DFT results

* Mg5HgS4Te2 (R3): PET-MAD-S 1.6+D3(BJ) (machine-learned potential) VRH shear modulus G 17.61 GPa, Hill-averaged Young's modulus 47.17 GPa, elastic modulus C11 74.88 GPa, elastic modulus C12 38.83 GPa, elastic modulus C13 34.29 GPa, elastic modulus C33 76.15 GPa
* zinc-blende AlAs (F-43m): PET-OMAD-S (machine-learned potential) VRH shear modulus G 36.54 GPa, Hill-averaged Young's modulus 92.86 GPa, elastic modulus C11 99.77 GPa, elastic modulus C12 51.28 GPa, elastic modulus C44 48.12 GPa, Voigt-Reuss-Hill Poisson ratio ν_VRH 0.271 [experiment: shear modulus 44 GPa, Young's modulus 116 GPa, C11 120 GPa, C12 57.5 GPa (zincblende), C44 59.9 GPa (zinc blende, 77 K), Poisson's ratio 0.26 (zincblende)]
* ScHf2N (P63/mmc): PET-OMat-S (machine-learned potential) VRH shear modulus G 62.29 GPa, Hill-averaged Young's modulus 157.7 GPa, elastic modulus C11 222.3 GPa, elastic modulus C12 71.74 GPa, elastic modulus C13 51.40 GPa, elastic modulus C33 217.2 GPa
* BeCd2SeTe2 (P3m1): PET-OMAD-S (machine-learned potential) VRH shear modulus G 13.22 GPa, Hill-averaged Young's modulus 36.17 GPa, elastic modulus C11 55.65 GPa, elastic modulus C12 37.26 GPa, elastic modulus C13 34.50 GPa, elastic modulus C33 100.0 GPa
* MgBe4Se4Te (Imm2): PET-OMat-S (machine-learned potential) VRH shear modulus G 33.74 GPa, Hill-averaged Young's modulus 85.63 GPa, Voigt-Reuss-Hill Poisson ratio ν_VRH 0.269, longitudinal wave speed cL in a polycrystal 5.070 km/s, polycrystalline shear wave velocity 2.850 km/s, Debye temperature ΘD from the average sound velocity 347.0 K
* ZrV2TaN4 (P2/m): SevenNet-0 (machine-learned potential) VRH shear modulus G 36.04 GPa, Hill-averaged Young's modulus 103.3 GPa, Voigt-Reuss-Hill Poisson ratio ν_VRH 0.433, longitudinal wave speed cL in a polycrystal 5.899 km/s, polycrystalline shear wave velocity 2.021 km/s, Debye temperature ΘD from the average sound velocity 316.3 K
* PtTaS3Se (P3m1): HSE06+D3(BJ) (remark: doubtful: the cell is unstable against strain in DFT) VRH shear modulus G 24.13 GPa, Hill-averaged Young's modulus 63.82 GPa, elastic modulus C11 143.8 GPa, elastic modulus C12 63.79 GPa, elastic modulus C13 20.10 GPa, elastic modulus C33 81.57 GPa
* GaSc4N5 (I4/m): PET-OMat-S (machine-learned potential) VRH shear modulus G 126.5 GPa, Hill-averaged Young's modulus 311.0 GPa, elastic modulus C11 342.3 GPa, elastic modulus C12 123.0 GPa, elastic modulus C13 112.5 GPa, elastic modulus C33 341.4 GPa
* Mg2SnTe3 (Immm): PBEsol VRH shear modulus G 27.07 GPa, Hill-averaged Young's modulus 68.51 GPa, Voigt-Reuss-Hill Poisson ratio ν_VRH 0.266, longitudinal wave speed cL in a polycrystal 3.935 km/s, polycrystalline shear wave velocity 2.224 km/s, Debye temperature ΘD from the average sound velocity 243.0 K
* LaAu2AgGa2 (P-3m1): MACE-MPA-0 (machine-learned potential) VRH shear modulus G 25.98 GPa, Hill-averaged Young's modulus 70.32 GPa, elastic modulus C11 137.2 GPa, elastic modulus C12 74.01 GPa, elastic modulus C13 56.22 GPa, elastic modulus C33 94.14 GPa
* Al2Ga2N3Sb (Cmm2): PET-OMAD-S (machine-learned potential) VRH shear modulus G 63.27 GPa, Hill-averaged Young's modulus 161.8 GPa, Voigt-Reuss-Hill Poisson ratio ν_VRH 0.278, longitudinal wave speed cL in a polycrystal 6.357 km/s, polycrystalline shear wave velocity 3.523 km/s, Debye temperature ΘD from the average sound velocity 478.6 K
* In3MgO (Pm-3m): MACE-MPA-0 (machine-learned potential) VRH shear modulus G 10.69 GPa, Hill-averaged Young's modulus 27.72 GPa, elastic modulus C11 61.01 GPa, elastic modulus C12 3.58 GPa, elastic modulus C44 4.70 GPa, Voigt-Reuss-Hill Poisson ratio ν_VRH 0.297
* Ba4AsCl5 (Immm): PBEsol VRH shear modulus G 12.67 GPa, Hill-averaged Young's modulus 32.91 GPa, largest normal-mode wavenumber at the simulation cell's Brillouin-zone center 184.8 cm-1, Voigt-Reuss-Hill Poisson ratio ν_VRH 0.299, longitudinal wave speed cL in a polycrystal 3.412 km/s, polycrystalline shear wave velocity 1.827 km/s
* SrMnIrAs2 (F222): SevenNet-0 (machine-learned potential) VRH shear modulus G 18.61 GPa, Hill-averaged Young's modulus 50.07 GPa, largest normal-mode wavenumber at the simulation cell's Brillouin-zone center 215.0 cm-1, Voigt-Reuss-Hill Poisson ratio ν_VRH 0.345, longitudinal wave speed cL in a polycrystal 3.144 km/s, polycrystalline shear wave velocity 1.529 km/s
* WVN2 (Pmm2): PET-OMAD-S (machine-learned potential) VRH shear modulus G 185.2 GPa, Hill-averaged Young's modulus 469.9 GPa, Voigt-Reuss-Hill Poisson ratio ν_VRH 0.269, longitudinal wave speed cL in a polycrystal 7.056 km/s, polycrystalline shear wave velocity 3.969 km/s, Debye temperature ΘD from the average sound velocity 625.6 K
* ZnGa2SnAs4 (I-42m): PBEsol VRH shear modulus G 37.20 GPa, Hill-averaged Young's modulus 93.65 GPa, elastic modulus C11 98.04 GPa, elastic modulus C12 48.28 GPa, elastic modulus C13 47.48 GPa, elastic modulus C33 99.46 GPa
* IrTeCl (P3m1): PET-MAD-S 1.6+D3(BJ) (machine-learned potential) VRH shear modulus G 22.73 GPa, Hill-averaged Young's modulus 57.86 GPa, elastic modulus C11 122.5 GPa, elastic modulus C12 42.91 GPa, elastic modulus C13 20.74 GPa, elastic modulus C33 38.65 GPa
* Mo2SnS5Se (Cm): rVV10 VRH shear modulus G 23.40 GPa, Hill-averaged Young's modulus 59.06 GPa, largest normal-mode wavenumber at the simulation cell's Brillouin-zone center 422.8 cm-1, Voigt-Reuss-Hill Poisson ratio ν_VRH 0.262
* CsGeF3 (P21/m): SevenNet-l3i5+D3(BJ) (machine-learned potential) VRH shear modulus G 6.84 GPa, Hill-averaged Young's modulus 17.61 GPa, largest normal-mode wavenumber at the simulation cell's Brillouin-zone center 474.0 cm-1, Voigt-Reuss-Hill Poisson ratio ν_VRH 0.288, longitudinal wave speed cL in a polycrystal 2.448 km/s, polycrystalline shear wave velocity 1.336 km/s
* Al2GaBN4 (I-4): PET-MAD-S 1.6 (machine-learned potential) VRH shear modulus G 152.8 GPa, Hill-averaged Young's modulus 373.8 GPa, elastic modulus C11 361.8 GPa, elastic modulus C12 154.5 GPa, elastic modulus C13 163.7 GPa, elastic modulus C33 339.6 GPa
* AlCuNiZr (F-43m): MACE-MPA-0 (machine-learned potential) VRH shear modulus G 49.70 GPa, Hill-averaged Young's modulus 133.7 GPa, elastic modulus C11 189.8 GPa, elastic modulus C12 120.6 GPa, elastic modulus C44 63.37 GPa, Voigt-Reuss-Hill Poisson ratio ν_VRH 0.345
* ZrMoSi (P-62m): MACE-MPA-0 (machine-learned potential) VRH shear modulus G 94.21 GPa, Hill-averaged Young's modulus 244.0 GPa, elastic modulus C11 330.8 GPa, elastic modulus C12 151.6 GPa, elastic modulus C13 134.7 GPa, elastic modulus C33 288.8 GPa
* Al2GaN2As (P21): PET-OMAD-S (machine-learned potential) VRH shear modulus G 74.64 GPa, Hill-averaged Young's modulus 189.3 GPa, Voigt-Reuss-Hill Poisson ratio ν_VRH 0.268, Vickers hardness (empirical model) 11.27 GPa, longitudinal wave speed cL in a polycrystal 7.194 km/s, polycrystalline shear wave velocity 4.051 km/s
* TaSc3O (Pm-3m): MACE-MPA-0 (machine-learned potential) VRH shear modulus G 40.10 GPa, Hill-averaged Young's modulus 105.3 GPa, elastic modulus C11 119.7 GPa, elastic modulus C12 80.48 GPa, elastic modulus C44 64.49 GPa, Voigt-Reuss-Hill Poisson ratio ν_VRH 0.312